{"compound": "AsSe₂", "space_group": "C2", "method": "HSE06+D3", "calculated minimum direct band gap [eV]": 2.165}
{"compound": "Ge₃SiC", "space_group": "Cm", "system": "P_C defect (next to 3 Ge and 1 Si), 1 out of 6", "method": "BLYP", "N(E) within ~0.4 eV of E_F [states/eV per atom]": 0.116}